Formula & System & Method & Remark & Infrared intensity I$_{⊥}$ (per cell, field perpendicular to the surface plane) [km/mol] \\
\hline
H-terminated Si(100)-(2×1) (one H per dimer atom) & band of the antisymmetric C-H stretch of CH3 bonded to Si (6 modes per cell) at the reacting site after the step Si-H* + SiMe3Cl → Si-SiMe3* + HCl, supercell cross-section 1.2 nm² & rev-vdW-DF2 & not checked against measurements; the product may have lower forms & 15 \\